DFT results

| Crystal | Symmetry | Case | Functional | Remark | Result | experiment |
|---|---|---|---|---|---|---|
| SnGa2Cd3O8 | Cm | - | r2SCAN+rVV10 | doubtful | hole effective mass (harmonic mean over directions) 2.109 mₑ | - |
| In2BAlN4 | I-4 | -1% biaxial strain in the (001) plane | HSE06 | - | theoretical bandgap 2.6 eV | - |
| rocksalt BN | - | - | rVV10 | - | bulk modulus B_0 354 GPa | BN (zinc blende, F-43m): bulk modulus 400 GPa (300 K) |
| zinc-blende ZnSe | F-43m | - | PBEsol | doubtful | mean electronic dielectric constant ε_∞ 7.429 | electronic permittivity 5.9 (cubic) |